Calculated properties

- FeAl in P4/mmm: r2SCAN saturation magnetization 0.00 T, modulus of the electron spin polarization P(E$_F$) 0.00 %, min(E$_{non}$-FM) − E$_{FM}$ -180 meV per magnetic atom